Simulation summary

[PBE0-D3(BJ)//ωB97X-D3(BJ)] the reactant complex of the gas-phase abstraction Ti(N(CH3)2)3Cp + H → Ti(CH3NCH2)(N(CH3)2)2Cp + H2, doublet (remark: not checked against measurements): relative enthalpy ΔH at 298 K (isolated reactants taken as zero) = -0.8 kJ/mol
[LAK on r2SCAN geometries] amorphous oxide with a metal composition of In:Ga:Zn = 2:1:2, Zn atom (bonded to 6 O at 1.95 to 2.46 Å), defect-free, melt-quenched sample 4 (remark: such values missed their lab check; a learned potential made the glass): zinc-67 quadrupolar coupling C_Q = -26.8 MHz
[GGA-PBEsol] rock-salt titanium nitride, Cu substituting for Ti (remark: not checked against measurements): diagonal component of the isotropic elastic dipole tensor, P_11 = P_22 = P_33 (positive for lattice expansion) = 0.8 eV
[r2SCAN+rVV10//rev-vdW-DF2] the reaction cyclo[CH(O)CHCHCHCH]* → (Cp)* + O* on Ru(0001) (remark: not checked against measurements): surface reaction energy ΔE, each adsorbate in its own cell = -1.61 eV
[B2GP-PLYP-D3(BJ)//ωB97X-D3(BJ)] the gas-phase dissociative ionization e⁻ + SnF3I → SnF3 + I⁺ + 2 e⁻ (remark: not checked against measurements): thermochemical onset at 0 K = 12.79 eV
[r2SCAN+rVV10] clean ZrN(100) slab, etch step CCl4(g) → CCl3 (on 2 Zr) + Cl (on 1 Zr), where the CCl3 is held only through its Cl, with no bond from its C to the surface (CCl4 breaking its C-Cl bond), surface unit cell of 1.36 nm² (remark: a far lower form of the product probably exists; its electronic state is in doubt): change in zero-point energy from the separated reactants to the product = -0.05 eV
[r2SCAN meta-GGA] zinc oxide [P6₃mc], Cu_Zn at the (10-10) IDB* inversion domain boundary, q = -1 (remark: not checked against measurements; the charge may not stay on the guest): segregation energy at the site closest to the fault plane (negative = bound) = -0.155 eV
[harmonic transition-state theory on r2SCAN+rVV10//rev-vdW-DF2] SiH₂F₂(a) → SiHF₂(a) + H(a) on the W(110) facet (remark: the same calculation in rev-vdW-DF2 missed its lab check on barriers; it probably has a faster way to split): log10(k_1/s⁻¹), forward step, T = 200 °C = 12.8, log10(k_1/s⁻¹), forward step, T = 300 °C = 12.8, log10(k_1/s⁻¹), forward step, T = 400 °C = 12.9, lg(k_rev/s⁻¹) at 300 °C, site-normalised, unit coverages = 10.8, log10 of the reaction probability per gas-surface collision at 300 °C = 0.0
[HSE06 on r2SCAN geometries] a-InGaZnO₄ obtained at a quenching rate of 270 K ps⁻¹, Zn atom (bonded to 4 O at 1.92 to 2.04 Å), defect-free, melt-quenched sample 6 (remark: such values missed their lab check; a learned potential made the glass): zinc-67 quadrupolar coupling C_Q = 29.7 MHz
[transition-state theory on optB88-vdW//r2SCAN+rVV10] a-SiO₂ (4.1 OH/nm²), bis(ethylcyclopentadienyl)ruthenium adsorbed on a full inhibitor layer of trimethoxy(propyl)silane (bound by Si(nPr)(OMe)3 + H* → SiC5H13O2* + CH4O; 2.8 per nm²), less one molecule per cell,, 1.45 nm² supercell, gas pressure 10 Pa (remark: not checked against measurements; one patch of a glass that a learned potential made; the slab has a lower form; with estimated vibrations): log10 of the equilibrium fractional coverage by the intact molecule at 250 °C, ignoring reactions = -4.6
[HSE06 (partly with r2SCAN force constants) + T-matrix and Boltzmann transport] alpha-gallium oxide, C substituting for O, defect charge +4, off-center C resembling an interstitial next to a vacancy, scattering by free carriers excluded, 1e20 defects per cm³ (remark: the same calculation in r2SCAN missed its lab check on dopants that give free carriers; the defect's scattering is probably a little low): average phonon-defect relaxation rate 1/τ at 1.5 THz, force-constant change only = 51 ns⁻¹, average phonon-defect relaxation rate 1/τ at 2 THz, force-constant change only = 250 ns⁻¹, average phonon-defect relaxation rate 1/τ at 3 THz, force-constant change only = 380 ns⁻¹, average phonon-defect relaxation rate 1/τ at 4 THz, force-constant change only = 260 ns⁻¹, average phonon-defect relaxation rate 1/τ at 6 THz, force-constant change only = 250 ns⁻¹, average phonon-defect relaxation rate 1/τ at 8 THz, force-constant change only = 280 ns⁻¹
[B2GP-PLYP-D3(BJ)//ωB97X-D3(BJ)] the gas-phase dissociative ionization e⁻ + SiF2Br2 → SiF2Br⁺ + Br + 2 e⁻ (remark: not checked against measurements): thermochemical onset at 0 K = 12.39 eV
[HSE06 hybrid DFT] t-hafnium oxide, Ca substituting for Hf: d_min(Ca–O), q = 0 = 2.24 angstrom, displacement of Ca from the lattice site in charge state 0 = 0.05 angstrom, d_min(Ca–O), q = -2 = 2.28 angstrom, displacement of Ca from the lattice site in charge state -2 = 0.02 angstrom
[PBEsol on r2SCAN+rVV10 geometries] freestanding Hf₀.₅Zr₀.₅O₂ membrane with (111) faces and 5 cation layers, derived from the centrosymmetric Pbcn polymorph, 4.9 x 5.7 x 5.2 Å reference cell for hkl, interleaved Hf and Zr planes, top and bottom surfaces each with 2 H₂O adsorbed per 48 Å² cell (remark: the same calculation in r2SCAN+rVV10 missed its lab check): surface formation energy (mean of both faces, relative to the crystal and free H2O at 0 K) = 0.15 J m-2, adsorption energy per H₂O relative to the bare film (negative if favorable) = -1.734 eV
[r2SCAN+rVV10] Ge(110):H (1 H per top Ge), etch step (*Ge)(*GeH)2GeF + HF(g) + NH3(g) → (*Ge)(*GeH)GeF2 + *GeH2 + NH3(g) (HF breaking the Ge-Ge chain bond, with NH3 as the proton's relay), 1.36 nm² supercell: Ge-F distance at the transition state (a bond that the reaction forms) = 1.83 Å, N-H distance at the transition state (a bond that the reaction forms) = 1.01 Å, Ge-H distance at the transition state (a bond that the reaction forms) = 1.70 Å, scissile F–H bond length in the transition structure = 2.19 angstrom, scissile N–H bond length in the transition structure = 1.76 angstrom, TS bond distance of the Ge–Ge bond cleaved in the reaction = 2.83 angstrom
[DD-RSH-CAM] cubic gallium arsenide, Bi substituting for Ga (remark: unreliable, as a larger cell changes the relaxation energy greatly): mean phonon energy of the q → q + 1 hole-capture transition with q = 0 = 19 meV